Calculations on B2 rubidium chloride with DFT (PBEsol) yield an εs of 7.7. Experiment gives RbCl (Fm-3m) a static permittivity of 5.1.

Calculations on rutile magnesium difluoride with DFT (LDA) yield an εs of 5.2. In experiments on MgF2 (P42/mnm), the static permittivity is 5.5.

With DFT (PBEsol), we obtain for sodium metaantimonite (NaSbO2) (P4mm) (+1% (110) biaxial strain) (remark: doubtful) an εs of 19.3.

With DFT (PBEsol), we obtain for beta-strontium dibromide an εs of 8.4.